Computed values

According to HSE06 hybrid DFT, a Si dangling bond (backed by two Ge and one O) with added O near the interface of HfO2/SiO2 on Si0.75Ge0.25(001) strained to Si (0.4 Å into the Si0.75Ge0.25 from interface 4, the lower (001) face of Si0.75Ge0.25 against SiO2) (remark: one site in one model; the site was built around H, so may be tight; a lower structure may be missing; the passivant also bonds to other atoms; includes a wider rearrangement of the stack; not checked against measurements) has a dissociation energy for release of a free O atom, defect charge q = -1 in both initial and final states of 6.73 eV, an O binding energy E_b (free-atom reference, E_F at the Si0.75Ge0.25 VBM, positive = bound) of 6.03 eV, an O binding energy E_b (free-atom reference, positive if bound, E_F at Si0.75Ge0.25 midgap) of 6.49 eV and a binding energy relative to an isolated O atom with the Fermi level at the conduction band minimum of Si0.75Ge0.25 (positive = bound) of 6.73 eV.